Compound & Symmetry & System & Functional & Remark & Result \\
\hline
RuAl (CsCl prototype) with Ru replaced by Mn at the Σ5 [001](210) STGB & - & 0.84 at/nm² of solute & LDA & - & manganese solute magnetic moment 2.69 μ_B \\
the gas-phase reaction Y(NMe2)3 + NH3 → Y(NH2)(NMe2)2 + HNMe2 & - & - & ωB97M-V//PBE0-D3(BJ) & not checked against measurements & G(products) − G(reactants) at 298 K and 1 bar -14 kJ mol⁻¹; G(products) − G(reactants) at 500 K and 1 bar -21 kJ mol⁻¹; G(products) − G(reactants) at 700 K and 1 bar -28 kJ mol⁻¹ \\
reaction MoCl5* + H* → MoCl4* + HCl* on Mo/Si-terminated tetragonal MoSi2(110) & - & - & r2SCAN+rVV10//rev-vdW-DF2 & this method puts whole depositions too far uphill & reaction energy with each species adsorbed separately 0.59 eV \\
hydroxylated monoclinic HfO2(-111), with 2.3 terminal OH and 2.3 bridging OH per nm² & - & Si atom (bonded to 2 F, and to O and Hf of the surface) of intact adsorbed SiF2, coverage 0.76 per nm² & r2SCAN ΔSCF on r2SCAN+rVV10 geometries & not checked against measurements & Si 2p3/2 chemical shift referenced to the silicon atom bonded to 2 F in the free SiF2 molecule -3.08 eV; Si 2p3/2 initial-state shift vs. Si bound to 2 F in SiF2(g) -0.65 eV; final-state component ΔE_final of the Si 2p3/2 shift from Si bonded to 2 F in SiF2 gas -2.43 eV \\
tetragonal lead titanate & - & interstitial Co atom (Co_i), dopant-favourable growth limit, μ_Co − μ_Co(elemental) = 0 eV & r2SCAN with HSE06 band edges & a lower state may be missing; not checked against measurements & energy of formation for net charge 0 with the electron chemical potential at the VBM 2.36 eV; energy of formation for net charge -1 with the electron chemical potential at the VBM 5.82 eV \\
gas-phase dissociative ionization e⁻ + TeMe(NHtBu) → TeMe⁺ + NHtBu + 2 e⁻ & - & - & CCSD(T)//ωB97X-D3(BJ) & not checked against measurements & thermochemical threshold E_th(0 K) 10.40 eV \\
monoclinic ZrO2 & P21/c & Hf on Zr's site next to Nb on Zr's site, charge -1, spin 1, about C1 symmetry, nucleus: Zr with 7 O at 2.07 to 2.26 Å, 3.43 Å from the atom with the most spin & HSE06 & hardly checked against measurements for such a metal; the isotropic part lacks core polarization & b(⁹¹Zr) (axial hf coupling, A∥ = a + 2b) 0.21 MHz \\
the reaction PFO* → PF* + O* on Rh(100) & - & - & rev-vdW-DF2 & - & O-P bond length in the transition state (breaking bond) 2.09 Å; rigid-slab imaginary frequency at the first-order saddle point, given as a positive number 338 cm^-1; net Bader charge of the adsorbate at the transition state -0.48 e; zero-point vibrational energy correction to the forward reaction barrier -0.04 eV \\
magnesium oxide & - & C replacing O (C_O), M_tot = 2 μ_B at q = +2, M_tot = 3 μ_B at q = +1 & HISS & one charge is never the lowest (negative U); a lower electronic state was found; one vibration describes it poorly; such values missed their lab check & accepting-mode phonon energy ħΩ for charge state +2, along the +2/+1 configuration coordinate 126 meV; mean number of phonons emitted (Huang–Rhys factor) on relaxing in charge state +1 from the charge +2 geometry 100; accepting-mode phonon energy ħΩ for charge state +1, along the +2/+1 configuration coordinate 49 meV \\
single Pt adatom on clean Ge(100)-p(2×2) with buckled dimers & - & - & PBEsol & the same calculation in r2SCAN+rVV10 missed its lab check on metal adatoms; the adatom is metastable, as it's lower once it enters or rearranges the surface & adatom adsorption energy, E_ads = E(slab+atom) − E(slab) − E(atom) -5.475 eV \\
clean AlN(10-10) surface & - & etch step *AlCl + HCl(g) → *AlCl-Cl + H (on 1 N), where Cl is shared with Al (HCl splitting its H-Cl bond; once the site has reacted with 1 HCl), simulation cell of 0.93 nm² & HSE06-D3(BJ)//r2SCAN+rVV10 & - & calculated electronic band gap of the thin slab prior to the step, with surface states included 3.78 eV; vacuum-referenced highest occupied eigenvalue of the slab prior to the step -6.76 eV; lowest unoccupied level of the slab relative to the vacuum level before reaction -2.98 eV \\
amorphous Ga2O3 (a-Ga2O3) & - & 13 O atoms (those within 4 Å of the defect) at an O vacancy (charge +2; the missing O was bonded to 3 Ga; nearest metals Ga at 1.9 Å, Ga at 2.1 Å, Ga at 2.4 Å, Ga at 3.5 Å and Ga at 3.5 Å) & r2SCAN & not checked against measurements; a learned potential made the glass; without the cell's charged background, about 0.2 eV higher per unit of positive charge & mean initial-state chemical shift in O 1s binding energy with respect to the same sites in the defect-free host 0.38 eV \\
H-Si(100) surface (2×1, 1 H on each dimer atom) & - & etch step (*Si)2(*SiH)SnH + H2O2(g) → (*Si)(*SiH)SnH(OH) + *Si(OH) (H2O2 breaking the Sn-Si back bond; Sn in place of the reacting Si atom), simulation cell of 1.18 nm² & r2SCAN+rVV10 & - & ΔZPE_ads (before reaction) 0.04 eV; ZPE correction to the reaction energy (separated reactants → product) 0.04 eV \\
transfer of one hydrogen atom from SiH4* to the surface, leaving SiH3*, on CoSi(100) (Co/Si-terminated, 3.4 preadsorbed CH2CHCH2/nm²) & - & in-plane cell area 1.17 nm² & harmonic transition-state theory on r2SCAN+rVV10//rev-vdW-DF2 & the same calculation in rev-vdW-DF2 missed its lab check on clean surfaces' barriers; the layer rearranges into a higher form than its reference, and a lower one may exist; it may split as it lands; the slab's lower magnetic state isn't used & log10 k_f(200 °C) in s⁻¹ 11.7; log10 k_f(300 °C) in s⁻¹ 11.9; log10 k_f(400 °C) in s⁻¹ 12.1 \\
gas-phase dissociative ionization e⁻ + NbCl4(OSiMe3) → NbCl3(OSiMe3) + Cl⁺ + 2 e⁻ & - & - & ωB97M-V//ωB97X-D3(BJ) & not checked against measurements & thermochemical threshold E_th(0 K) 16.05 eV \\
normal spinel magnesium aluminate & - & Rh replacing Mg (Rh_Mg), each chemical potential set to the energy per atom of the pure element & HSE06 & a hybrid suits this metal reservoir poorly; not checked against measurements & E_form (E_F at midgap) 6.22 eV; equilibrium charge state for a mid-gap Fermi level 0.00 e; energy of formation for net charge +3 with the electron chemical potential at the VBM 2.09 eV; energy of formation for net charge +2 with the electron chemical potential at the VBM 2.69 eV; energy of formation for net charge +1 with the electron chemical potential at the VBM 4.03 eV; energy of formation for net charge 0 with the electron chemical potential at the VBM 6.22 eV \\
amorphous phase of In-Ga-Zn-O with 10:1:1 cation stoichiometry & - & In atom (neighbours O at 2.13, 2.15, 2.18, 2.36 and 2.41 Å; H at 1.84 Å; nearest metal In at 3.00 Å; 1.84 Å from the defect) at an O vacancy holding one H (charge -1; as H on metal; the missing O was bonded to 3 In; nearest metals In at 1.8 Å, In at 2.2 Å, In at 2.2 Å, In at 2.9 Å and In at 3.6 Å) & r2SCAN & such values missed their lab check, which had only other elements; a learned potential made the glass; it may ionize in a larger cell; metals trap two of the electrons, and in HSE06 such forms are almost never as stable as charge +1 & C_Q (e²qQ/h) of ¹¹⁵In 152 MHz; η (EFG) 0.26 \\
unsaturated Si bond on an Si atom bonded to one Ge, one O and one Si near the interface of HfO2/SiO2 on Si0.5Ge0.5(001) with the in-plane lattice constant of Si & - & 0.4 Å into the Si0.5Ge0.5 from interface 4, the lower (001) face of Si0.5Ge0.5 against SiO2, total charge 0, reaction: Si-H + HF → Si-F + H2 & HISS & one path at one site in one model; an end point may not be fully relaxed; not checked against measurements & ΔE‡ (forward) 1.84 eV; reverse barrier 2.78 eV; E_FS − E_IS -0.94 eV \\
clean TiN(100) & - & Br atom (bonded to Si, and to Ti of the surface; one of 4 alike) of intact adsorbed SiBr4, coverage = 0.86/nm2 & RPBE ΔSCF on r2SCAN+rVV10 geometries & its lab check passed, but had no case like this; partly dissociated, with a bond stretched by over 18%; at best metastable, as a reacted form is lower & Br 3d5/2 core-level binding energy relative to E_F (calibrated against one experimental peak) 68.73 eV \\
interstitial H near the interface of SiO2 on relaxed Si0.25Ge0.75(001) & - & 8.6 Å into the Si0.25Ge0.75 from interface 1, bonded to 1 Ge + 1 Si at charge +1, bonded to 1 Si at charge -1 & HSE06 & one site in one model; this method missed its lab check & defect transition level (+1/-1) above E_V of Si0.25Ge0.75 0.35 eV; (+1/-1) charge transition level below the CBM of Si0.25Ge0.75 0.48 eV; E(+1/-1) − E_V, with E_V of amorphous SiO2 4.72 eV; (+1/-1) charge transition level below the CBM of amorphous SiO2 2.75 eV \\
short-circuited Mo(110)/Pca2_1-Hf0.5Zr0.5O2(001)/Mo(110) heterostructure & - & single-domain ordered alloy film of 8 cation planes, atomically sharp contacts to bcc molybdenum strained to match it, P with respect to cubic fluorite, 1/2 additional fluorine per outermost cation at the upper contact, polarized toward that contact & PBEsol on r2SCAN+rVV10 geometries & not checked against measurements & out-of-plane electric field E_film (negative if opposed to the polarization P) 1.5 MV/cm \\
cluster of 6 Mg atoms on the clean β-Mo2N(001) surface & - & minimum-energy configuration found, non-reacted with the surface & r2SCAN+rVV10 & this method missed its lab check; a larger cell may hold a lower, longer shape; the slab's magnetism may be an artefact & E_b/n relative to isolated adatoms (positive = attractive) 0.37 eV; binding energy of one atom to the rest of the adsorbed cluster, relative to an isolated adatom (positive if bound) 0.35 eV; energy per atom relative to the bulk metal -0.42 eV; binding energy per atom relative to free atoms (positive = bound) 2.24 eV; energy required to break up into separate 4- and 2-atom clusters on the surface 0.35 eV; energy required to break up into separate 3- and 3-atom clusters on the surface 0.72 eV \\
amorphous phase of In-Ga-Zn-O with 2:1:3 cation stoichiometry & - & O atom (bonded to 2 In and 1 Ga; to 3 In and 1 Ga without the defect; 3.93 Å from the defect) at interstitial H (charge -1; as a hydroxyl; nearest metals Zn at 2.5 Å, In at 2.7 Å, Zn at 2.7 Å, Zn at 2.8 Å and In at 3.1 Å) & HSE06 on r2SCAN geometries & such values missed their lab check; a learned potential made the glass; metals trap two of the electrons, and in HSE06 such forms are almost never as stable as charge +1; includes a lasting rearrangement of the glass & ¹⁷O quadrupole coupling constant (C_Q) 4.76 MHz \\
a-SiO2 with 4.1 surface OH sites per nm² & - & band of the rock of CH3 bonded to C (mixed with the rock of CH3 bonded to N; the 2nd highest in wavenumber of 4 such; 4 modes per cell) at the reacting site after the step O-H* + Hf(NEtMe)4 → O-Hf(NEtMe)3* + HNEtMe, in-plane cell area of 1.5 nm² & r2SCAN+rVV10 & one small patch, and a learned potential made the glass; the product may have lower forms & contribution of the assigned motion to the band 31 % \\
reaction AlH(N(CH3)2)2* → Al(N(CH3)2)2* + H* on Al-terminated Ni2Al3(10-11) & - & - & optB88-vdW//rev-vdW-DF2 & the same calculation in rev-vdW-DF2 missed its lab check & barrier height from the adsorbed reactant to the transition state 1.14 eV; transition-state energy relative to the gas-phase reactant -2.17 eV \\
the gas-phase protolysis PtF6 + (CH3)2NNH2 → Pt(CH3N(CH3)NH)F5 + HF & - & - & transition-state theory with Eckart tunneling on ωB97M-V//ωB97X-D3(BJ) & this method missed its lab check on rates; in ωB97M-V at 300 °C it's limited by collisions, so only an upper bound; one step's saddle wasn't found in DFT; needs a change of spin, so may be far slower; overstated, as the saddle lies below the reactants; a path in another spin may be far faster; strong spin-orbit coupling is left out & log10(k_∞/cm³ molecule⁻¹ s⁻¹) at 100 °C on the singlet surface -9.5; log10(k_∞/cm³ molecule⁻¹ s⁻¹) at 200 °C on the singlet surface -9.5; log10(k_∞/cm³ molecule⁻¹ s⁻¹) at 300 °C on the singlet surface -9.4; log10(k_∞/cm³ molecule⁻¹ s⁻¹) at 400 °C on the singlet surface -9.4 \\
low-density amorphous structure of InGaZnO4 at 5.53 grams per cubic centimetre & - & O atom (bonded to 1 In, 1 Ga and 1 Zn; 2.57 Å from the defect) at an O vacancy holding two H (charge 0; as two H on metals; the missing O was bonded to 3 In and 1 Ga; nearest metals Ga at 1.9 Å, In at 2.3 Å, In at 2.4 Å, In at 2.8 Å and Zn at 3.3 Å) & r2SCAN & not checked against measurements; a learned potential made the glass; includes a lasting rearrangement of the glass; with the core hole its sign may differ & initial-state O 1s core-level shift (CLS) from the mean O binding energy in the defect-free film -0.37 eV; ΔE_B(O 1s, initial state) with respect to the same site in the defect-free cell 0.06 eV \\
gas-phase dissociation MnCp(CO)2(PF3)⁻ → Mn(CO)2(PF3) + Cp⁻ & - & - & ωB97M-V//ωB97X-D3(BJ) & not checked against measurements; the double hybrid and the other functionals disagree & 0 K dissociation energy 3.31 eV \\
P-4m2 Si3Ge with 1.9×10²⁰ Bi atoms/cm³ occupying 1.56% of the Ge positions & - & periodically doped ordered alloy, neutral impurities, r2SCAN cell parameters from before doping, excluding SOC & r2SCAN & not checked against measurements & energy of the conduction-band valley at fractional position 0.33 along the Γ→Z line relative to the conduction-band minimum, undoped host 0.189 eV; variation with doping of E_c − E_CBM for the valley at 0.33 of the way from Γ to Z 0.032 eV \\
disilicon dinitride oxide & Cmc21 & Cr replacing Si (Cr_Si), charge -1, spin 3/2, about C1 symmetry, nucleus: Cr with 1 O at 1.84 Å and 3 N at 1.91 to 1.92 Å, part of the defect and with the most spin & PBEsol on HSE06 geometries & not checked against measurements & nuclear quadrupole coupling e²qQ/h of ⁵³Cr 33.0 MHz \\
unterminated 4H-SiC(11-20) surface & - & adsorbed atomic O, coverage = 0.93/nm2 & r2SCAN on r2SCAN+rVV10 geometries & a bond of the surface opens & adsorption-induced vacuum level shift ΔE_vac (relative to the surface without adsorbate) 0.01 eV \\
slab of orthorhombic Hf0.5Zr0.5O2 between the (001) faces of two tungsten electrodes & - & Hf atom (bonded to 3 O at 2.03 to 2.10 Å, 2 W at 3.12 to 3.29 Å and 1 Hf at 3.39 Å; 2.3 Å from the defect's centre; 2.1 Å into the orthorhombic Hf0.5Zr0.5O2 from the electrode's outer plane that the polarization points towards) at an O vacancy (4.1 Å into the orthorhombic Hf0.5Zr0.5O2 from the electrode's outer plane that the polarization points towards) in a stack & r2SCAN & one small model of the interface & ground-state Bader charge of Hf 1.84 e; increase in electron population on the core-hole atom from states within about 1 eV of the Fermi energy 0.11 \\